ordered In0.5Ga0.5Se in R3m, no. 160
functional: PET-OMat-S+D3(BJ) (machine-learned potential)
cell volume per atom: 26.9 Å³ per atom

LaAl4 in I4/mmm, no. 139, fixed SrAl4 cell
functional: DFT-r2SCAN
calculated bandgap: 0.00 eV